Computed values

formula	system	functional	remark	result
regular aluminum-oxygen bond near the interface of amorphous Al₂O₃ on amorphous SiO₂	0.6 Å into the amorphous Al2O3 from interface 1, total charge 0, reaction: Al-O + H2O → Al-OH + H-O	RPBE + transition-state theory with a kT/h prefactor	one path at one site in one model; the bonds that change differ from those named; an end point may not be fully relaxed; more than one step, with one saddle converged; not checked against measurements	log10 k_f (k_f in s⁻¹, ZPE-corrected) at 125 °C 0.0; log10 k_f (k_f in s⁻¹, ZPE-corrected) at 400 °C 5.5
N dangling bond (back-bonded to two Si) near the nitrided SiO₂/Si(001) interface	1.9 Å into the amorphous SiO2 from interface 2, total charge 0, reaction: N-H → bare N + H in a nearby bond	r²SCAN + transition-state theory with a kT/h prefactor	one path at one site in one model; not checked against measurements	log10 k_f (k_f in s⁻¹, ZPE-corrected) at 125 °C -29.5; log10 k_f (k_f in s⁻¹, ZPE-corrected) at 400 °C -12.0; log10(k_reverse [s⁻¹]) at 125 °C, incl. ZPE 5.2; log10(k_reverse [s⁻¹]) at 400 °C, incl. ZPE 8.6